With r2SCAN on HSE06 geometries, we obtain for Ir in an interstitial position in m-hafnium(IV) oxide (charge +2, spin 1/2, about Ci symmetry, nucleus: O with 3 Hf at 2.04 to 2.12 Å, 4.99 Å from the atom with the most spin, mean of 2 alike) (remark: in a test radical the isotropic part was over 25% off the all-electron value) an isotropic ¹⁷O hyperfine constant A_iso of -1.68 MHz and an electron–nuclear dipolar coupling constant T for ¹⁷O (A∥ = A_iso + 2T) of -0.89 MHz.